First-principles data

PBEsol gives La3Cu3Bi4 (I-43d) (+1% uniaxial strain along [110]) a volume of 24.8 Å³ per atom.
MACE-MPA-0 (machine-learned potential) gives Mn<sub>3</sub>Tl<sub>2</sub>Se<sub>4</sub> (#69) (remark: not the ground state; doubtful: it relaxed to a cell whose proportions differ from the given one's by over 8%) a formation energy of -0.34 eV per atom.